DFT results

At the SevenNet-l3i5 (machine-learned potential) level, Ni2In-type MnCoGe (+2.4% biaxial strain in the (0001) plane) shows a mean atomic volume of 12.7 Å³ per atom. According to DFT (LDA), Al4N2PAs in Imm2 has a mean atomic volume of 19.0 Å³ per atom.